DFT results

At the B3LYP-D4/C-PCM level, the second transition state in the aqueous cleavage of the Ti-O bond of Ti(OSiH3)2(OH)-OSiH3 (a cluster model of a silicate of Ti) by HF2⁻ (3 further explicit waters, etchant at 1 mol/L, a path on which the metal first binds the new group; at this point: Ti-F forms) shows a Ti-O distance (bond to the leaving group) of 1.809 Å, a magnitude of the imaginary frequency of 59 cm-1, a Ti-F distance (forming bond) of 2.906 Å and an angle between the forming bond and the bond to the leaving group of 171 degrees.
At the ωB97X-D3(BJ) level, the gas-phase protolysis Ti(N(CH3)2)3Cp + CH3OH → Ti(N(CH3)2)3(CH3O) + CpH shows a Ti-O distance (new bond in the first product) of 1.82 Å, a Ti-O Mayer bond order (new bond in the first product) of 0.89, a Hirshfeld charge on the Ti in the first product of 0.53 e, a H-C distance (new bond in the second product) of 1.11 Å and a H-C Mayer bond order (new bond in the second product) of 0.92.
At the B3LYP-D4/C-PCM level, the third transition state in the aqueous cleavage of the Ti-O bond of Ti(OH)3-OTi(OH)3 (a cluster model of TiO2) by HO2⁻ (keeping its O-O bond) (3 further explicit waters, etchant at 1 mol/L, a path on which the metal first binds the new group; at this point: H transfer) shows a Ti-O distance (bond to the leaving group) of 1.762 Å and a magnitude of the imaginary frequency of 589 cm-1.
According to B3LYP-D4/C-PCM, the first reaction intermediate formed when H3PO4 breaks the Ti-O bond of Ti(OH)F2-OTi(OH)3 (a model cluster for TiO2) in water (3 further explicit waters, etchant at 1 mol/L, a path on which the metal first binds the new group; at this point: with the bond whole and a new group other than water on the metal) has a Ti-O distance (bond to the leaving group) of 1.772 Å.